Computed values

r²SCAN gives the neutral Co vacancy in CoNi3Cu4 (space group Cmm2) (32-atom cell, from the pure elements) a formation energy of 0.9 eV. r2SCAN+D3(BJ) gives a freestanding sheet of SrHI (space group P4/nmm) (2 layers) a calculated band gap of 4.2 eV.